First-principles data

With r²SCAN linear response, mean field, we obtain for Na2V2OS2 [No. 139] (transition: Néel) a mean-field Néel temperature by linear response of 776 K. With r²SCAN linear response, mean field, we obtain for LuFeO3 [No. 161] a mean-field Néel temperature by linear response of 863 K. With r²SCAN linear response, mean field, we obtain for K2CoPdF6 [P4/mmm] a mean-field Néel temperature by linear response of 686 K. With r²SCAN linear response, we obtain for RuOF3 [No. 9] (transition: Néel) a mean-field Néel temperature by linear response of 984 K, a Curie-Weiss temperature by linear response of -724 K, a magnon bandwidth by linear response of 268 meV and a magnon speed by linear response of 98.6 km/s. With r²SCAN linear response, we obtain for CuFeO(PO4) [No. 15] (transition: Néel) a mean-field Néel temperature by linear response of 403 K, a Curie-Weiss temperature by linear response of -312 K, a magnon bandwidth by linear response of 154 meV and a magnon speed by linear response of 26.6 km/s. With r²SCAN linear response, mean field, we obtain for Ac2CuTcO6 [No. 14] (transition: Néel) a mean-field Néel temperature by linear response of 554 K. With r²SCAN linear response, we obtain for LiCo2FeS4 [C2] (transition: Néel) a mean-field Néel temperature by linear response of 989 K, a Curie-Weiss temperature by linear response of -1049 K, a magnon bandwidth by linear response of 157 meV and a magnon speed by linear response of 35.3 km/s. With r²SCAN linear response, mean field, we obtain for RbFeO2 [Ima2] a mean-field Néel temperature by linear response of 1613 K. With r²SCAN linear response, mean field, we obtain for SmFeN2 [No. 152] a mean-field Néel temperature by linear response of 2468 K. With PBE+U linear response, mean field, we obtain for rubidium cobalt fluoride (RbCoF3) [No. 221] (transition: Néel) a mean-field Néel temperature by linear response of 157 K. With r²SCAN linear response, we obtain for Cu5Fe3S6Cl2 [No. 217] (transition: Néel) a mean-field Néel temperature by linear response of 1216 K, a Curie-Weiss temperature by linear response of -1046 K, a magnon bandwidth by linear response of 155 meV and a magnon speed by linear response of 54.1 km/s. Calculations on Cs3Co2Fe3O10 [P21212] with r²SCAN linear response, mean field yield a mean-field Néel temperature by linear response of 2075 K.